Cd$_{7}$S$_{5}$SeTe [R3m]; PET-OMat-S (machine-learned potential); modulus of rigidity (Hill average) 16.19 GPa; VRH-averaged elastic modulus E 43.67 GPa; elastic modulus C$_{11}$ 70.53 GPa; elastic modulus C$_{12}$ 39.49 GPa; elastic modulus C$_{13}$ 32.57 GPa; elastic modulus C$_{33}$ 82.00 GPa